Calculations on an In atom (bonded to 6 O; 3.37 Å from the defect) at an O vacancy holding two H (charge +2; as one H on metal and a hydroxyl; the missing O was bonded to 3 In and 1 Zn; nearest metals In at 1.8 Å, Zn at 2.0 Å, In at 2.4 Å, In at 2.6 Å and Ga at 3.5 Å) in amorphous InGaZnO4 with HSE06 on r²SCAN geometries (remark: such values missed their lab check, which had only other elements; a learned potential made the glass; includes a lasting rearrangement of the glass) yield a C_Q (e²qQ/h) of ¹¹⁵In of -251 MHz.